Calculated properties

compound, system, functional, remark, result
"thermally activated (plasma-free) ALD of WSi₂ on tetragonal WSi₂(112) with Si termination, half-cycles in the order WOF₄, SiH₃CH₃", "doses: 10 Pa for 2 s then 100 Pa for 10 s, with 5 s purges", a mean-field microkinetic model on optB88-vdW//rev-vdW-DF2 (worse than guessing on published processes), "this model missed its lab check; some by-products' volatility is assumed; saturation is unsure, as dense layers rebuild the surface; no growth of WSi2, with solid SiO2 favoured; that may be false, as this functional puts deposition too far uphill; not yet steady", net Si loading per cycle at T = 100 °C 0.00 atoms/nm²; net W loading per cycle at T = 100 °C 0.00 atoms/nm²
"thermal ALD of TiSi2 on Si-terminated C54-TiSi2(111) from Ti(N(CH3)2)4, then SiH2Cl2", "doses: 10 Pa for 2 s then 100 Pa for 10 s, with 5 s purges", a mean-field microkinetic model on RPBE//rev-vdW-DF2 (worse than guessing on published processes), "this model missed its lab check; growth from the precursor alone may be false; the model has no sink for the precursor's carbon, so any that stays limits growth; saturation is unsure, as dense layers rebuild the surface; no growth of TiSi2; that may be false, as this functional puts deposition too far uphill; not yet steady", net Si loading per cycle at T = 200 °C 0.00 atoms/nm²; net Ti loading per cycle at T = 200 °C 0.00 atoms/nm²